DFT results

Calculations on V2Ru3Si(010) [Cmmm] with DFT-r2SCAN yield a γ_surf of 2.18 J m-2.
Calculations on Zr5Hg3(411) [I4/mcm] with DFT-r2SCAN yield a γ_surf of 1.55 J m-2.
Calculations on the (100) surface of Mg26SnSe27 [Fm-3m] with DFT-r2SCAN yield a γ_surf of 0.37 J m-2.
With r2SCAN+rVV10, we obtain for PbBi3S6(110) [Cmc21] (remark: perhaps lowered by a distortion) a γ_surf of 0.32 J m-2.
With DFT-r2SCAN, we obtain for Sc16Mo7SeO48(100) [Fmmm] a γ_surf of 0.93 J m-2.
With r2SCAN+rVV10, we obtain for the (001) surface of Bi3AsS3 [P21/m] a γ_surf of 0.28 J m-2.
Calculations on Co4RuAl(101) [C2/m] with DFT-r2SCAN yield a γ_surf of 2.32 J m-2.
Calculations on the (001) surface of CaMo5O8 [P21/c] with DFT-r2SCAN yield a γ_surf of 1.23 J m-2.
With DFT-r2SCAN, we obtain for the (111) surface of Ni2N [Pnnm] a γ_surf of 0.91 J m-2.
Calculations on Mg2CdSeS2(010) [Cmc21] with r2SCAN+rVV10 yield a γ_surf of 0.62 J m-2.
With DFT-r2SCAN, we obtain for Nb48Si15Sb(110) [P1] a γ_surf of 2.13 J m-2.
Calculations on Sc5O7(10-2) [C2/m] with DFT-r2SCAN yield a γ_surf of 1.15 J m-2.
Calculations on wurtzite-derived orthorhombic zinc tin nitride(210) [Pna21] with DFT-r2SCAN yield a γ_surf of 1.68 J m-2.
Calculations on Ba3Dy2O6(102) [I4/mmm] with DFT-r2SCAN yield a γ_surf of 0.78 J m-2.
With DFT-r2SCAN, we obtain for ScNbB3(101) [Cmcm] a γ_surf of 2.87 J m-2.
With r2SCAN+rVV10, we obtain for the (010) surface of Gd2Os [P21/m] a γ_surf of 1.25 J m-2.
With DFT-r2SCAN, we obtain for BaPd3Au2(10-11) [P6/mmm] a γ_surf of 1.23 J m-2.
With DFT-r2SCAN, we obtain for FeAu(101) [P4/mmm] a γ_surf of 1.29 J m-2.
Calculations on Ga8P8Se31S(1-11) [P1] with r2SCAN+rVV10 yield a γ_surf of 0.18 J m-2.
Calculations on Cu2AlBSe4(102) [I-4] with DFT-r2SCAN yield a γ_surf of 0.45 J m-2.
Calculations on the (01-18) surface of Hf4N3 [R-3m] with DFT-r2SCAN yield a γ_surf of 1.73 J m-2.
Calculations on Mg2CdS3(010) [Fdd2] with DFT-r2SCAN yield a γ_surf of 0.58 J m-2.
Calculations on FeNiCuGe2(210) [Pmma] with DFT-r2SCAN yield a γ_surf of 1.43 J m-2.
Calculations on the (01-12) surface of Ni15ZnSi24 [P3m1] (no spin) with DFT-r2SCAN yield a γ_surf of 1.69 J m-2.